Simulation summary

| Formula | Case | Method | Remark | O 1s binding energy shift in the initial-state approximation, relative to the O mean in the pristine film [eV] | Initial-state chemical shift of the O 1s XPS binding energy from the same atom's defect-free value [eV] |
|---|---|---|---|---|---|
| amorphous In-Ga-Zn oxide (In:Ga:Zn = 1:3:6) | O atom (bonded to 2 Ga and 1 Zn; 3.44 Å from the defect) at an O vacancy holding one H (charge -1; as H on metal; the missing O was bonded to 1 Ga and 3 Zn; nearest metals Ga at 1.8 Å, Zn at 2.0 Å, Zn at 2.0 Å, Zn at 2.6 Å and In at 3.3 Å) | r²SCAN | not checked against measurements; a learned potential made the glass; it may ionize in a larger cell; metals trap two of the electrons, and in HSE06 such forms are almost never as stable as charge +1; without the cell's charged background, about 0.2 eV higher per unit of positive charge; with the core hole its sign may differ | 0.29 | -0.18 |